First-principles data

crystal	space group	theory	result
Sr-Ag-Bi compound SrAg2Bi2	P4/nmm, tetragonal	PBE, from the Fermi surface	mean plasma frequency 3.85 eV
Hf3P (hafnium phosphide)	I-4, tetragonal	r²SCAN, from the Fermi surface	mean plasma frequency 1.56 eV
NaAgAl	Cmcm	r²SCAN, from the Fermi surface	mean plasma frequency 5.64 eV
Zr2BBr2	R-3m, rhombohedral	r²SCAN+rVV10, from the Fermi surface	mean plasma frequency 3.58 eV
La4Ac2B2N7	C2/m	r²SCAN+rVV10, from the Fermi surface	mean plasma frequency 1.40 eV
Sc6Nb2C5 (scandium niobium carbide)	R-3m, rhombohedral	r²SCAN+rVV10, from the Fermi surface	mean plasma frequency 3.23 eV
Pt-Ga-Al compound PtGaAl	F-43m, cubic	r²SCAN, from the Fermi surface	mean plasma frequency 8.39 eV
cubic antiperovskite manganese copper nitride	-	r²SCAN, from the Fermi surface	mean plasma frequency 3.21 eV
YNi4P2 (yttrium nickel phosphide)	P4_2/mnm, tetragonal	r²SCAN+rVV10, from the Fermi surface	mean plasma frequency 2.70 eV
YCCl	C2/m, monoclinic	r²SCAN+rVV10, from the Fermi surface	mean plasma frequency 3.95 eV
Y7Sc3Ge6 (yttrium scandium germanide)	P-62m, hexagonal	PBE, from the Fermi surface	mean plasma frequency 1.55 eV
Mg2Pd2Sn	R-3m	r²SCAN, from the Fermi surface	mean plasma frequency 6.76 eV
Ca-Y-Ag-Pb compound Ca2YAg3Pb3	P-6m2, hexagonal	PBEsol, from the Fermi surface	mean plasma frequency 3.50 eV
Sr4Pt4GeP3	P21	r²SCAN, from the Fermi surface	mean plasma frequency 1.40 eV
Mg-Ir-Al compound MgIrAl2	P4_2/mnm, tetragonal	PBE, from the Fermi surface	mean plasma frequency 1.92 eV
Y5Ga3	P63/mcm	r²SCAN, from the Fermi surface	mean plasma frequency 1.73 eV
RhTe3 (rhodium telluride)	C2/m, monoclinic	r²SCAN+D4, from the Fermi surface	mean plasma frequency 2.71 eV
RaPd2Bi2	P4/nmm	r²SCAN, from the Fermi surface	mean plasma frequency 3.91 eV
CaNi2Ge2	I4/mmm	r²SCAN, from the Fermi surface	mean plasma frequency 5.28 eV
Th2AlH4 (thorium aluminum hydride)	I4/mcm, tetragonal	r²SCAN+rVV10, from the Fermi surface	mean plasma frequency 3.39 eV
TiCuAl2	P4/mmm	r²SCAN, from the Fermi surface	mean plasma frequency 4.62 eV
SrMgSi (strontium magnesium silicide)	P4/nmm, tetragonal	a sum over the Fermi surface (r²SCAN on LDA's structure, without spin-orbit coupling)	mean plasma frequency 0.79 eV; lowest plasma frequency of any direction 0.39 eV; highest plasma frequency of any direction 0.93 eV; root-mean-square Fermi velocity 3.69 10⁵ m/s; resistivity times mean free path 314.7 10⁻¹⁶ Ω m²; resistivity times mean free path, along the best axis 233.7 10⁻¹⁶ Ω m²
Ba4AlSi3 (barium aluminum silicide)	C2/m, monoclinic	r²SCAN, from the Fermi surface	mean plasma frequency 1.50 eV
InHfS2 (indium hafnium sulfide)	R-3m, rhombohedral	r²SCAN+rVV10, from the Fermi surface	mean plasma frequency 4.40 eV
NaHf3N4 (sodium hafnium nitride)	R-3m, rhombohedral	r²SCAN, from the Fermi surface	mean plasma frequency 3.38 eV
Nb7B4C4	Immm, orthorhombic	r²SCAN+rVV10, from the Fermi surface	mean plasma frequency 3.69 eV
CsP2	Cmcm	r²SCAN+rVV10, from the Fermi surface	mean plasma frequency 2.14 eV
ZrCu2P2 (zirconium copper phosphide)	P-3m1, trigonal	r²SCAN, from the Fermi surface	mean plasma frequency 2.74 eV
KBaPd4Bi4	P4mm	r²SCAN, from the Fermi surface	mean plasma frequency 3.48 eV
TiTa2Se6	P-31m	r²SCAN, from the Fermi surface	mean plasma frequency 3.87 eV
Ba3Pt2Bi2I	R-3m	r²SCAN+rVV10, from the Fermi surface	mean plasma frequency 2.49 eV
BaMgGa	P-62m	r²SCAN, from the Fermi surface	mean plasma frequency 1.45 eV